crystal; case; method; remark; result
otherwise Cl-covered Si(001)-2×1; reaction SiH3Cl(g) → SiH3* + Cl* (dissociative adsorption) at the two atoms of one dimer (bare Si and bare Si), 2.36 nm² cell; transition-state theory on RPBE//r2SCAN+rVV10; r2SCAN+rVV10 missed its lab check on barriers; "log10 reaction rate (s⁻¹ per free site, from the gas, 1 Torr, 400 °C) -0.5; log10 reaction rate (s⁻¹ per free site, from the gas, 1 Torr, 600 °C) 0.1; log10 reaction rate (s⁻¹ per free site, from the gas, 1 Torr, 800 °C) 0.5; log10 reaction rate (s⁻¹ per free site, from the gas, 1 Torr, 1000 °C) 0.8"
non-crystalline SiO2 with free OH at an areal density of 1.4 nm⁻²; etch step (*O)3Si(OH) + H2O(g) → (*O)2Si(OH)2 + *OH (H2O breaking the Si-O back bond, with a neighbouring group of the surface as the proton's relay), at the Si atom initially coordinated to four O atoms at 1.62, 1.64, 1.64 and 1.66 Å, breaking the 1.64 Å bond, 1.45 nm² supercell; transition-state theory on r2SCAN+rVV10; "this method missed its lab check on barriers; a higher saddle may lie on the way; one patch of a glass that a learned potential made; one site of one small amorphous model; other bonds change too; the surface is metastable, as it has a lower form"; "log10 reaction rate (s⁻¹ per free site, from gas, 1 Torr, 250 °C) -8.7; log10 reaction rate (s⁻¹ per free site, from gas, 1 Torr, 600 °C) -4.8; log10 of the rate constant in s⁻¹ for passage from the adsorbed state through the TS at 25 °C -21.7; log10 of the rate constant in s⁻¹ for passage from the adsorbed state through the TS at 250 °C -7.3; log10 of the rate constant in s⁻¹ for passage from the adsorbed state through the TS at 600 °C 0.3"